Relaxed structures from a DFT study of a W vacancy near the interface of h-BN on monolayer WSe2

They can include metastable forms and reference structures, such as a clean host or a free molecule. Learned potentials proposed many of the starting structures, and made any amorphous part.

A periodic cell (B84N84Se32W15, charge +1, net moment 1 μB), relaxed in r2SCAN+rVV10:
215
Lattice="13.1978 0 0 0 11.4296 0 0 0 16.7688" pbc="T T T"
Se 8.871 1.301 1.54
Se 0.537 4.147 1.543
Se 7.222 4.154 1.547
Se 5.517 6.931 1.542
Se 5.57 1.289 1.64
Se 12.111 1.283 1.559
Se 3.877 4.068 1.599
Se 10.479 4.147 1.572
Se 2.224 6.942 1.554
Se 8.819 7.003 1.568
Se 12.12 6.998 1.571
Se 0.575 9.84 1.572
Se 10.456 9.85 1.571
Se 7.126 9.87 1.601
Se 2.242 1.258 1.66
Se 3.866 9.839 1.662
W 0.524 0.317 3.238
W 10.472 0.327 3.238
W 7.265 0.387 3.238
W 2.128 3.186 3.238
W 5.625 3.215 3.238
W 8.838 3.183 3.238
W 12.125 3.185 3.238
W 0.567 6.028 3.238
W 3.875 6.008 3.238
W 7.179 6.039 3.238
W 10.47 6.052 3.238
W 2.189 8.819 3.238
W 5.486 8.785 3.239
W 8.808 8.9 3.238
W 12.116 8.903 3.238
Se 2.242 1.258 4.816
Se 5.57 1.29 4.837
Se 3.867 9.839 4.815
Se 8.871 1.302 4.936
Se 12.111 1.283 4.918
Se 0.537 4.146 4.934
Se 3.877 4.068 4.878
Se 10.479 4.147 4.904
Se 7.222 4.154 4.93
Se 2.224 6.942 4.923
Se 5.517 6.93 4.934
Se 8.819 7.003 4.908
Se 12.12 6.998 4.906
Se 0.576 9.84 4.905
Se 10.457 9.85 4.906
Se 7.126 9.87 4.876
B 2.35 0.169 8.325
B 8.948 0.169 8.338
N 3.764 0.441 8.312
N 10.363 0.441 8.326
B 6.591 0.986 8.338
B 13.191 0.986 8.343
N 1.407 1.258 8.336
N 8.005 1.258 8.346
B 4.235 1.802 8.327
B 10.835 1.802 8.343
N 5.649 2.075 8.339
B 1.879 2.618 8.345
N 3.292 2.89 8.329
N 9.891 2.89 8.341
B 6.121 3.435 8.349
B 3.764 4.251 8.334
B 10.363 4.251 8.347
N 5.178 4.524 8.332
N 11.777 4.524 8.344
B 1.407 5.067 8.343
B 8.006 5.067 8.347
N 2.821 5.34 8.331
N 9.42 5.34 8.342
B 5.649 5.884 8.339
B 12.248 5.884 8.347
N 0.465 6.156 8.329
N 7.064 6.156 8.326
B 3.292 6.701 8.346
N 4.706 6.973 8.347
B 0.936 7.517 8.339
B 7.535 7.517 8.339
N 2.35 7.79 8.345
B 5.178 8.333 8.342
N 6.592 8.605 8.328
N 13.191 8.605 8.336
B 2.822 9.15 8.34
N 4.236 9.422 8.339
B 0.465 9.966 8.334
B 7.063 9.966 8.33
N 1.879 10.238 8.326
N 8.478 10.238 8.332
B 4.707 10.783 8.325
B 11.306 10.782 8.343
N 6.121 11.055 8.322
N 12.72 11.055 8.33
N 12.248 2.075 8.352
B 8.477 2.618 8.356
B 12.72 3.435 8.358
N 0.936 3.707 8.359
N 7.535 3.706 8.36
B 9.891 6.701 8.358
N 11.305 6.973 8.359
N 8.949 7.79 8.356
B 11.777 8.333 8.359
B 9.421 9.15 8.356
N 10.835 9.421 8.364
N 2.348 0.173 11.623
N 8.947 0.173 11.623
B 3.762 0.446 11.623
B 10.361 0.446 11.623
N 6.59 0.99 11.623
N 13.189 0.99 11.623
B 1.406 1.262 11.623
B 8.004 1.262 11.623
N 4.234 1.806 11.623
N 10.833 1.806 11.623
B 5.648 2.078 11.623
B 12.247 2.078 11.623
N 1.877 2.623 11.623
N 8.476 2.623 11.623
B 3.291 2.895 11.623
B 9.89 2.895 11.623
N 6.119 3.439 11.623
N 12.718 3.439 11.623
B 0.934 3.711 11.623
B 7.533 3.711 11.623
N 3.762 4.255 11.623
N 10.361 4.255 11.623
B 5.176 4.528 11.623
B 11.775 4.528 11.623
N 1.406 5.072 11.623
N 8.005 5.072 11.623
B 2.82 5.344 11.623
B 9.419 5.344 11.623
N 5.648 5.888 11.623
N 12.247 5.888 11.622
B 0.463 6.161 11.623
B 7.062 6.161 11.623
N 3.291 6.705 11.623
N 9.89 6.705 11.623
B 4.705 6.977 11.623
B 11.304 6.977 11.623
N 0.934 7.521 11.623
N 7.533 7.521 11.623
B 2.348 7.793 11.623
B 8.947 7.793 11.623
N 5.176 8.338 11.623
N 11.775 8.338 11.623
B 6.59 8.61 11.623
B 13.189 8.61 11.623
N 2.82 9.154 11.623
N 9.418 9.154 11.623
B 4.234 9.426 11.623
B 10.833 9.426 11.623
N 0.463 9.97 11.623
N 7.062 9.97 11.623
B 1.877 10.242 11.623
B 8.476 10.242 11.623
N 4.705 10.787 11.623
N 11.304 10.787 11.623
B 6.119 11.059 11.623
B 12.718 11.059 11.623
B 2.35 0.17 14.921
B 8.948 0.17 14.907
N 3.764 0.442 14.933
N 10.363 0.442 14.919
B 6.591 0.986 14.908
B 13.191 0.986 14.902
N 1.407 1.258 14.909
N 8.005 1.258 14.899
B 4.235 1.802 14.919
B 10.835 1.803 14.903
N 5.649 2.075 14.906
N 12.248 2.076 14.893
B 1.879 2.619 14.901
B 8.477 2.618 14.89
N 3.293 2.891 14.917
N 9.892 2.891 14.904
B 6.121 3.435 14.896
B 12.72 3.436 14.887
N 0.937 3.707 14.887
N 7.535 3.707 14.885
B 3.764 4.251 14.911
B 10.363 4.252 14.899
N 5.179 4.524 14.913
N 11.777 4.524 14.901
B 1.407 5.067 14.902
B 8.007 5.067 14.898
N 2.821 5.34 14.914
N 9.42 5.34 14.903
B 5.649 5.885 14.906
B 12.248 5.885 14.898
N 0.465 6.157 14.916
N 7.064 6.157 14.919
B 3.292 6.701 14.899
B 9.891 6.701 14.887
N 4.706 6.973 14.898
N 11.305 6.973 14.886
B 0.936 7.518 14.906
B 7.535 7.518 14.906
N 2.35 7.79 14.9
N 8.949 7.79 14.889
B 5.178 8.334 14.903
B 11.777 8.333 14.886
N 6.592 8.605 14.918
N 13.191 8.606 14.909
B 2.822 9.151 14.905
B 9.421 9.15 14.889
N 4.236 9.422 14.907
N 10.835 9.422 14.882
B 0.465 9.966 14.911
B 7.063 9.967 14.916
N 1.879 10.239 14.92
N 8.478 10.239 14.914
B 4.707 10.783 14.921
B 11.306 10.782 14.902
N 6.121 11.055 14.924
N 12.72 11.055 14.916

A periodic cell (B84N84Se32W15, charge +2, net moment 2 μB), relaxed in r2SCAN+rVV10:
215
Lattice="13.1978 0 0 0 11.4296 0 0 0 16.7688" pbc="T T T"
Se 8.791 1.334 1.546
Se 12.03 1.33 1.547
Se 0.47 4.19 1.544
Se 7.145 4.188 1.55
Se 2.162 6.977 1.544
Se 5.459 6.983 1.542
Se 2.155 1.316 1.641
Se 5.466 1.308 1.644
Se 3.809 4.126 1.591
Se 10.409 4.186 1.572
Se 8.76 7.039 1.57
Se 12.059 7.045 1.566
Se 0.537 9.897 1.588
Se 3.806 9.867 1.645
Se 7.081 9.899 1.589
Se 10.405 9.89 1.565
W 0.447 0.405 3.237
W 7.177 0.406 3.24
W 10.41 0.361 3.239
W 5.54 3.242 3.239
W 8.765 3.222 3.24
W 12.056 3.221 3.238
W 2.078 3.252 3.238
W 0.503 6.076 3.238
W 3.813 6.06 3.238
W 7.111 6.08 3.239
W 10.414 6.092 3.239
W 2.165 8.838 3.237
W 5.455 8.84 3.238
W 8.755 8.944 3.239
W 12.059 8.946 3.238
Se 2.16 1.314 4.829
Se 5.471 1.31 4.841
Se 3.806 9.869 4.83
Se 8.793 1.334 4.932
Se 12.032 1.33 4.928
Se 3.809 4.126 4.886
Se 0.471 4.19 4.932
Se 7.145 4.189 4.929
Se 10.411 4.186 4.906
Se 2.161 6.978 4.932
Se 5.458 6.982 4.935
Se 8.76 7.039 4.908
Se 12.06 7.045 4.911
Se 0.537 9.899 4.888
Se 7.08 9.898 4.89
Se 10.405 9.89 4.912
B 2.369 0.162 8.314
B 8.967 0.163 8.333
N 3.782 0.435 8.297
N 10.381 0.435 8.316
B 0.011 0.979 8.334
B 6.61 0.979 8.332
N 1.425 1.251 8.322
N 8.024 1.251 8.34
B 4.253 1.795 8.316
B 10.853 1.796 8.337
N 5.668 2.068 8.323
N 12.267 2.068 8.341
B 1.897 2.612 8.333
B 8.496 2.611 8.35
N 3.311 2.884 8.314
N 9.91 2.884 8.333
B 6.14 3.428 8.339
B 12.738 3.428 8.348
N 0.955 3.7 8.341
N 7.554 3.7 8.347
B 3.782 4.244 8.326
B 10.381 4.245 8.342
N 5.197 4.517 8.319
N 11.796 4.517 8.333
B 1.425 5.061 8.332
B 8.025 5.061 8.341
N 2.84 5.333 8.318
N 9.438 5.333 8.335
B 5.668 5.878 8.333
B 12.266 5.878 8.341
N 0.483 6.149 8.316
N 7.082 6.149 8.316
B 3.311 6.694 8.339
N 4.724 6.966 8.338
B 0.954 7.511 8.33
B 7.554 7.511 8.335
N 2.368 7.783 8.332
N 8.967 7.783 8.35
B 5.196 8.326 8.335
N 0.011 8.599 8.322
N 6.61 8.598 8.318
B 2.84 9.143 8.329
N 4.254 9.415 8.322
B 0.483 9.959 8.324
B 7.082 9.96 8.326
N 1.897 10.232 8.311
N 8.496 10.232 8.323
B 4.725 10.776 8.315
B 11.324 10.775 8.334
N 6.139 11.048 8.312
N 12.738 11.048 8.316
B 9.91 6.694 8.355
N 11.323 6.966 8.353
B 11.795 8.326 8.351
B 9.439 9.143 8.351
N 10.853 9.415 8.351
N 2.366 0.166 11.621
N 8.965 0.166 11.623
B 3.78 0.438 11.622
B 10.379 0.438 11.622
N 0.009 0.983 11.622
N 6.608 0.983 11.623
B 1.423 1.255 11.622
B 8.022 1.255 11.623
N 4.251 1.799 11.622
N 10.85 1.799 11.622
B 5.665 2.071 11.623
B 12.264 2.071 11.622
N 1.895 2.615 11.622
N 8.494 2.616 11.623
B 3.309 2.888 11.622
B 9.908 2.888 11.623
N 6.137 3.432 11.623
N 12.736 3.432 11.622
B 0.952 3.704 11.622
B 7.551 3.704 11.623
N 3.78 4.248 11.622
N 10.379 4.248 11.623
B 5.194 4.52 11.623
B 11.793 4.52 11.622
N 1.423 5.065 11.622
N 8.022 5.065 11.623
B 2.837 5.337 11.622
B 9.436 5.337 11.623
N 5.666 5.881 11.623
N 12.264 5.881 11.622
B 0.481 6.153 11.622
B 7.079 6.153 11.623
N 3.309 6.697 11.622
N 9.908 6.697 11.623
B 4.723 6.97 11.622
B 11.322 6.97 11.622
N 0.952 7.514 11.622
N 7.551 7.514 11.623
B 2.366 7.786 11.622
B 8.965 7.786 11.623
N 5.194 8.33 11.622
N 11.793 8.33 11.622
B 0.009 8.602 11.622
B 6.608 8.602 11.623
N 2.837 9.147 11.621
N 9.436 9.147 11.623
B 4.251 9.419 11.622
B 10.85 9.419 11.622
N 0.481 9.963 11.621
N 7.08 9.963 11.623
B 1.895 10.235 11.621
B 8.494 10.235 11.623
N 4.723 10.78 11.622
N 11.322 10.78 11.622
B 6.137 11.052 11.622
B 12.736 11.052 11.622
B 2.369 0.16 14.929
B 8.967 0.161 14.913
N 3.783 0.433 14.947
N 10.382 0.433 14.93
B 0.012 0.977 14.909
B 6.611 0.977 14.915
N 1.426 1.249 14.921
N 8.024 1.249 14.908
B 4.254 1.793 14.93
B 10.853 1.794 14.908
N 5.668 2.066 14.924
N 12.267 2.066 14.903
B 1.898 2.61 14.911
B 8.496 2.609 14.897
N 3.311 2.882 14.931
N 9.91 2.882 14.913
B 6.14 3.426 14.909
B 12.739 3.426 14.896
N 0.955 3.698 14.902
N 7.554 3.698 14.9
B 3.783 4.242 14.92
B 10.382 4.243 14.904
N 5.197 4.515 14.927
N 11.796 4.515 14.911
B 1.426 5.059 14.912
B 8.026 5.059 14.906
N 2.84 5.331 14.927
N 9.439 5.331 14.911
B 5.668 5.875 14.913
B 12.266 5.876 14.904
N 0.483 6.148 14.929
N 7.082 6.148 14.93
B 3.311 6.692 14.906
B 9.91 6.692 14.891
N 4.725 6.964 14.907
N 11.324 6.964 14.892
B 0.955 7.509 14.914
B 7.554 7.509 14.911
N 2.369 7.781 14.912
N 8.968 7.781 14.896
B 5.197 8.325 14.91
B 11.796 8.324 14.893
N 0.012 8.597 14.921
N 6.611 8.596 14.928
B 2.84 9.142 14.915
B 9.44 9.141 14.895
N 4.255 9.413 14.922
N 10.854 9.413 14.894
B 0.484 9.958 14.919
B 7.082 9.958 14.921
N 1.898 10.23 14.932
N 8.497 10.23 14.924
B 4.726 10.774 14.93
B 11.325 10.773 14.91
N 6.14 11.046 14.934
N 12.738 11.046 14.927

A periodic cell (B84N84Se32W15, charge +1, net moment 3 μB), relaxed in r2SCAN+rVV10:
215
Lattice="13.1978 0 0 0 11.4296 0 0 0 16.7688" pbc="T T T"
Se 8.725 1.404 1.542
Se 0.403 4.24 1.547
Se 7.076 4.26 1.548
Se 5.371 7.047 1.549
Se 5.422 1.392 1.641
Se 11.972 1.38 1.56
Se 3.733 4.177 1.595
Se 10.339 4.246 1.573
Se 2.08 7.049 1.557
Se 8.676 7.104 1.569
Se 11.977 7.095 1.571
Se 0.426 9.937 1.567
Se 6.987 9.97 1.596
Se 10.314 9.951 1.571
Se 2.105 1.348 1.656
Se 3.715 9.957 1.656
W 0.386 0.405 3.238
W 10.329 0.429 3.238
W 7.117 0.483 3.238
W 2.002 3.28 3.238
W 5.476 3.317 3.238
W 8.694 3.287 3.238
W 11.985 3.282 3.238
W 0.426 6.124 3.238
W 3.731 6.113 3.238
W 7.033 6.145 3.238
W 10.327 6.151 3.238
W 2.039 8.934 3.238
W 5.343 8.911 3.239
W 8.664 9.003 3.238
W 11.972 9.001 3.238
Se 2.105 1.348 4.821
Se 5.422 1.391 4.835
Se 3.715 9.955 4.822
Se 8.726 1.404 4.934
Se 11.972 1.38 4.916
Se 0.403 4.24 4.929
Se 3.733 4.177 4.881
Se 10.339 4.246 4.904
Se 7.076 4.26 4.929
Se 2.079 7.049 4.92
Se 5.371 7.047 4.928
Se 8.676 7.104 4.908
Se 11.977 7.095 4.905
Se 0.426 9.937 4.909
Se 6.987 9.97 4.88
Se 10.314 9.951 4.905
B 2.39 0.141 8.326
B 8.989 0.141 8.34
N 3.804 0.414 8.313
N 10.403 0.414 8.326
B 0.033 0.958 8.347
B 6.631 0.958 8.344
N 1.447 1.23 8.341
B 4.275 1.774 8.327
B 10.875 1.774 8.344
N 5.689 2.047 8.34
B 1.919 2.59 8.342
N 3.333 2.862 8.326
N 9.931 2.862 8.341
B 6.161 3.407 8.345
N 0.977 3.679 8.349
B 3.804 4.223 8.332
B 10.403 4.223 8.346
N 5.218 4.496 8.328
N 11.817 4.496 8.341
B 1.447 5.039 8.339
B 8.046 5.039 8.344
N 2.861 5.312 8.331
N 9.46 5.312 8.344
B 5.689 5.856 8.34
B 12.288 5.856 8.348
N 0.504 6.128 8.328
N 7.103 6.128 8.326
B 0.976 7.489 8.341
B 7.575 7.49 8.341
N 2.39 7.762 8.349
B 5.218 8.305 8.345
N 0.033 8.577 8.336
N 6.632 8.577 8.329
B 2.862 9.122 8.339
N 4.276 9.394 8.336
B 0.505 9.938 8.334
B 7.103 9.938 8.333
N 1.919 10.21 8.324
N 8.518 10.21 8.331
B 4.747 10.755 8.325
B 11.346 10.754 8.341
N 6.16 11.027 8.327
N 12.759 11.027 8.332
N 8.045 1.23 8.353
N 12.289 2.047 8.355
B 8.517 2.59 8.355
B 12.76 3.407 8.354
N 7.575 3.679 8.352
B 3.332 6.673 8.35
B 9.931 6.673 8.362
N 4.746 6.945 8.353
N 11.345 6.945 8.365
N 8.989 7.762 8.359
B 11.817 8.305 8.358
B 9.461 9.122 8.354
N 10.875 9.393 8.356
N 2.388 0.145 11.622
N 8.987 0.145 11.623
B 3.802 0.417 11.623
B 10.401 0.417 11.623
N 0.032 0.961 11.623
N 6.63 0.961 11.623
B 1.446 1.233 11.623
B 8.044 1.233 11.623
N 4.274 1.777 11.623
N 10.873 1.777 11.623
B 5.688 2.05 11.623
B 12.287 2.05 11.623
N 1.917 2.594 11.623
N 8.516 2.594 11.623
B 3.331 2.866 11.623
B 9.93 2.866 11.623
N 6.159 3.41 11.623
N 12.758 3.41 11.623
B 0.974 3.682 11.623
B 7.573 3.682 11.623
N 3.802 4.227 11.623
N 10.401 4.227 11.623
B 5.216 4.499 11.623
B 11.815 4.499 11.623
N 1.446 5.043 11.623
N 8.044 5.043 11.623
B 2.86 5.315 11.622
B 9.459 5.315 11.623
N 5.688 5.859 11.622
N 12.287 5.859 11.623
B 0.503 6.132 11.622
B 7.102 6.132 11.623
N 3.331 6.676 11.622
N 9.93 6.676 11.623
B 4.745 6.948 11.622
B 11.344 6.948 11.622
N 0.974 7.492 11.622
N 7.573 7.492 11.622
B 2.388 7.765 11.622
B 8.987 7.764 11.622
N 5.216 8.309 11.622
N 11.815 8.309 11.622
B 0.032 8.581 11.622
B 6.63 8.581 11.622
N 2.86 9.125 11.622
N 9.458 9.125 11.622
B 4.274 9.397 11.622
B 10.873 9.397 11.622
N 0.503 9.942 11.622
N 7.102 9.942 11.622
B 1.917 10.214 11.622
B 8.516 10.214 11.623
N 4.745 10.758 11.622
N 11.344 10.758 11.622
B 6.159 11.03 11.622
B 12.758 11.03 11.622
B 2.39 0.141 14.919
B 8.989 0.141 14.905
N 3.804 0.414 14.932
N 10.403 0.414 14.919
B 0.034 0.958 14.898
B 6.632 0.958 14.902
N 1.447 1.23 14.905
N 8.046 1.23 14.893
B 4.275 1.774 14.919
B 10.875 1.775 14.901
N 5.69 2.047 14.906
N 12.289 2.047 14.891
B 1.919 2.59 14.904
B 8.518 2.59 14.89
N 3.333 2.862 14.92
N 9.932 2.862 14.904
B 6.161 3.407 14.901
B 12.761 3.407 14.892
N 0.977 3.679 14.897
N 7.576 3.679 14.893
B 3.804 4.223 14.914
B 10.403 4.223 14.899
N 5.219 4.496 14.918
N 11.817 4.496 14.904
B 1.448 5.039 14.907
B 8.047 5.04 14.901
N 2.861 5.312 14.915
N 9.46 5.312 14.901
B 5.689 5.856 14.906
B 12.288 5.856 14.898
N 0.505 6.128 14.918
N 7.104 6.128 14.92
B 3.333 6.673 14.895
B 9.932 6.673 14.883
N 4.746 6.945 14.892
N 11.345 6.945 14.88
B 0.977 7.489 14.904
B 7.576 7.49 14.904
N 2.39 7.762 14.896
N 8.989 7.762 14.886
B 5.218 8.305 14.9
B 11.817 8.305 14.887
N 0.033 8.577 14.909
N 6.632 8.577 14.916
B 2.862 9.122 14.905
B 9.461 9.122 14.891
N 4.276 9.394 14.909
N 10.875 9.393 14.889
B 0.505 9.938 14.91
B 7.103 9.939 14.912
N 1.919 10.211 14.921
N 8.518 10.21 14.914
B 4.747 10.755 14.92
B 11.346 10.754 14.904
N 6.161 11.027 14.918
N 12.76 11.027 14.913

A periodic cell (B84N84Se32W15), relaxed in r2SCAN+rVV10:
215
Lattice="13.1978 0 0 0 11.4296 0 0 0 16.7688" pbc="T T T"
Se 10.823 1.168 1.542
Se 12.517 3.989 1.545
Se 0.993 6.813 1.542
Se 10.867 6.872 1.549
Se 2.68 9.616 1.55
Se 0.932 1.099 1.575
Se 7.573 1.156 1.58
Se 2.631 3.931 1.593
Se 5.982 4.023 1.576
Se 9.225 4.022 1.565
Se 4.296 6.771 1.559
Se 7.572 6.885 1.578
Se 9.223 9.723 1.563
Se 12.568 9.712 1.565
Se 5.893 9.755 1.609
Se 4.254 1.179 1.66
W 9.235 0.194 3.234
W 12.498 0.241 3.166
W 4.357 3.049 3.223
W 10.871 3.06 3.223
W 2.63 5.863 3.231
W 9.231 5.926 3.232
W 12.514 5.9 3.206
W 1.01 8.681 3.243
W 4.243 8.678 3.192
W 7.575 8.784 3.243
W 10.886 8.776 3.218
W 5.959 0.254 3.307
W 0.92 3.039 3.265
W 7.604 3.057 3.25
W 5.949 5.903 3.256
Se 1.004 1.182 4.837
Se 2.58 9.68 4.832
Se 4.375 1.147 4.946
Se 7.645 1.163 4.931
Se 10.893 1.159 4.893
Se 2.64 3.945 4.887
Se 5.965 4.002 4.928
Se 9.246 4.025 4.905
Se 12.49 4.03 4.899
Se 0.965 6.791 4.895
Se 4.264 6.822 4.912
Se 7.591 6.883 4.911
Se 10.887 6.879 4.885
Se 5.877 9.715 4.887
Se 9.242 9.721 4.901
Se 12.567 9.744 4.851
B 0.343 1.032 8.328
B 11.183 1.847 8.34
N 12.596 2.12 8.328
B 2.227 2.663 8.339
N 3.641 2.936 8.341
N 10.24 2.937 8.337
B 13.068 3.481 8.339
N 1.284 3.753 8.332
N 7.883 3.753 8.347
B 4.112 4.296 8.347
B 10.711 4.298 8.344
B 1.755 5.113 8.341
N 3.169 5.386 8.334
N 9.768 5.386 8.338
B 3.641 6.747 8.341
B 10.24 6.747 8.341
B 1.284 7.562 8.335
B 7.883 7.562 8.345
N 2.698 7.834 8.33
N 9.297 7.835 8.333
B 5.526 8.38 8.342
B 12.126 8.379 8.331
N 0.342 8.651 8.32
N 6.941 8.651 8.335
B 3.168 9.196 8.335
B 9.768 9.196 8.339
N 4.583 9.468 8.338
N 11.182 9.468 8.325
B 0.814 10.013 8.327
B 7.411 10.013 8.345
B 5.054 10.829 8.349
B 11.655 10.829 8.331
N 6.469 11.101 8.341
N 13.068 11.101 8.32
B 2.698 0.215 8.359
B 9.297 0.215 8.364
N 4.112 0.486 8.371
N 10.711 0.487 8.353
B 6.94 1.032 8.355
N 1.756 1.304 8.351
N 8.355 1.304 8.368
B 4.583 1.846 8.35
N 5.998 2.12 8.353
B 8.826 2.664 8.351
B 6.468 3.48 8.357
N 5.526 4.57 8.367
N 12.124 4.57 8.357
B 8.354 5.114 8.35
B 5.997 5.93 8.367
B 12.597 5.93 8.359
N 0.813 6.201 8.355
N 7.411 6.201 8.366
N 5.056 7.019 8.356
N 11.655 7.019 8.351
N 2.226 10.285 8.351
N 8.825 10.285 8.36
N 2.695 0.218 11.62
N 9.294 0.218 11.62
B 4.109 0.491 11.624
B 10.708 0.491 11.616
N 0.338 1.035 11.614
N 6.937 1.035 11.627
B 1.753 1.307 11.618
B 8.351 1.307 11.623
N 4.58 1.851 11.627
N 11.179 1.851 11.616
B 5.994 2.123 11.627
B 12.594 2.123 11.615
N 2.224 2.668 11.62
N 8.823 2.668 11.622
B 3.638 2.94 11.623
B 10.237 2.94 11.618
N 6.466 3.484 11.627
N 13.065 3.484 11.614
B 1.281 3.756 11.616
B 7.88 3.756 11.624
N 4.109 4.3 11.623
N 10.708 4.3 11.616
B 5.523 4.573 11.625
B 12.122 4.573 11.614
N 1.752 5.117 11.615
N 8.351 5.117 11.621
B 3.166 5.389 11.619
B 9.765 5.389 11.617
N 5.995 5.933 11.623
N 12.594 5.933 11.612
B 0.81 6.206 11.613
B 7.409 6.205 11.622
N 3.638 6.75 11.618
N 10.237 6.75 11.615
B 5.052 7.022 11.621
B 11.651 7.022 11.612
N 1.281 7.566 11.612
N 7.88 7.566 11.62
B 2.695 7.839 11.616
B 9.294 7.838 11.617
N 5.523 8.383 11.622
N 12.122 8.383 11.611
B 0.339 8.655 11.611
B 6.937 8.655 11.622
N 3.167 9.199 11.617
N 9.765 9.199 11.616
B 4.58 9.471 11.621
B 11.18 9.471 11.613
N 0.81 10.015 11.612
N 7.409 10.015 11.622
B 2.224 10.288 11.616
B 8.823 10.287 11.619
N 5.052 10.832 11.625
N 11.651 10.832 11.613
B 6.466 11.104 11.625
B 13.065 11.104 11.613
B 2.696 0.213 14.885
B 9.296 0.213 14.874
N 4.11 0.484 14.893
N 10.709 0.485 14.872
B 0.341 1.03 14.897
B 6.938 1.03 14.906
N 1.755 1.302 14.884
N 8.353 1.302 14.887
B 4.581 1.844 14.914
B 11.181 1.845 14.888
N 5.996 2.118 14.917
N 12.594 2.118 14.895
B 2.225 2.661 14.902
B 8.824 2.662 14.897
N 3.639 2.934 14.915
N 10.238 2.935 14.898
B 6.466 3.479 14.903
B 13.066 3.479 14.886
N 1.282 3.751 14.899
N 7.881 3.751 14.904
B 4.11 4.295 14.904
B 10.71 4.296 14.887
N 5.524 4.568 14.889
N 12.123 4.568 14.868
B 1.753 5.111 14.889
B 8.352 5.112 14.893
N 3.167 5.384 14.904
N 9.767 5.384 14.896
B 5.995 5.928 14.881
B 12.595 5.928 14.863
N 0.811 6.199 14.865
N 7.41 6.199 14.88
B 3.639 6.745 14.893
B 10.239 6.745 14.886
N 5.054 7.017 14.885
N 11.653 7.017 14.868
B 1.283 7.56 14.882
B 7.881 7.56 14.895
N 2.696 7.832 14.893
N 9.295 7.833 14.898
B 5.524 8.378 14.902
B 12.124 8.377 14.884
N 0.34 8.649 14.891
N 6.939 8.649 14.909
B 3.166 9.194 14.898
B 9.766 9.194 14.888
N 4.581 9.466 14.908
N 11.18 9.466 14.893
B 0.812 10.011 14.891
B 7.41 10.011 14.9
N 2.224 10.283 14.877
N 8.823 10.283 14.876
B 5.052 10.827 14.908
B 11.653 10.826 14.888
N 6.467 11.099 14.913
N 13.066 11.099 14.898
